Calculated properties

- α-Li2O, neutral Li-site vacancy, 48-atom supercell: PBE (remark: doubtful) total spin magnetic moment of the cell 0.318 Bohr magnetons, maximum site-projected spin moment 0.026 Bohr magnetons